DFT results

Calculations on LaO (Fm-3m) with PBEsol (remark: doubtful) yield a density of states within about 0.4 eV of the Fermi level of 0.410 states/eV per atom.